[rev-vdW-DF2] SiO2(101) (α-cristobalite, 4.9 single silanols/nm²), band of the S-H stretch of weakly hydrogen-bonded SH bonded to Mo (one mode per cell) at the reacting site after the step O-MoOCl3* + H2S → O-MoOCl2(SH)* + HCl (earlier: MoOCl4 binds at O-H and loses Cl as HCl), 1.6 nm² cell (remark: not checked against measurements; the product may have lower forms): infrared band strength per cell for out-of-plane polarisation = 5.8 km/mol